[hybrid DFT (HSE06)] MgIn2GeO6 in R3, No. 146, neutral indium on the magnesium site, supercell of 40 atoms: calculated largest energy gap near the Fermi level = 3.355 eV, calculated electronic gap between occupied and empty levels = 0.000 eV
[r²SCAN+SOC] SrRhPdP2 in I-4m2, Li substituting for Pd, 1 in 5 (remark: doubtful: it includes the strain energy of another functional's geometry): substitutional energy = -0.39 eV
[r²SCAN+D3(BJ)] BiInTeS2 in Pm, No. 6 (remark: doubtful): reciprocal of the direction-averaged inverse hole effective mass = 0.577 m0
[MGGAC] (001)-oriented Pb3SeTe2 surface in Immm, No. 71, film thickness 13.4 Å: E_vac − E_VBM = 5.02 eV
[DFT (r2SCAN)] ordered Ta1.75Nb0.25N in P3m1, No. 156, neutral vacant niobium site, supercell of 48 atoms: mean outward relaxation of the nearest neighbours around the defect = 0.012 Å, largest host-atom relaxation distance = 0.063 Å
[hybrid DFT (HSE06)] (100)-oriented Ca2CdSbBi surface in Cmc21, No. 36, film thickness 7.0 Å: calculated direct gap E_g,dir = 0.583 eV
[BEEF-vdW] CuZnBi in F-43m: calculated energy band gap = 0.00 eV
[GW (G₀W₀@r²SCAN)] BiSbS3 in C2/m, sheet, 1 layer: calculated energy band gap = 2.56 eV
[DFT (r2SCAN)] beta-MoGe2 in I4/mmm, Ta substituting for Mo, 1 in 9: cell length a = 3.325 Å, c-axis lattice parameter = 8.225 Å, average distance from the dopant site to its 10 nearest neighbors = 2.733 Å, change in average atomic volume = 0.796 %
[PBEsol+DMFT] MnAu5Al in P4/mmm: largest long-lived d-shell local moment in the paramagnetic state = 3.964 Bohr magnetons, largest unscreened (instantaneous) d-shell local moment = 4.029 Bohr magnetons
[PBEsol+SOC] MnPt6Ni5 in P2/m, (001) surface, 6.5 Å film: work function = 5.42 eV
[HISS+SOC] Pb7S2Se2Te3 in P-1, (100) surface, 8.9 Å film: E_vac − E_CBM = 4.38 eV
[DFT-PBEsol] Na16Ba6N in Im-3m, neutral Na vacancy (6-fold site), 46-atom cell, from the pure elements: E_f = 0.47 eV
[HISS] (100)-oriented Zr2ZnAl surface in I4/mmm, No. 139, film thickness 6.4 Å: calculated energy band gap = 0.00 eV
[DFT-PBEsol] ordered In0.4Ga0.2Al0.4As in C2, No. 5: lowest zone-centre optic mode frequency (negative when imaginary) = 69.09 cm-1
[hybrid DFT (HSE06)] Cs4SnPb3Br12 in I4/m, No. 87: average volume per atom = 40.9 Å^3/atom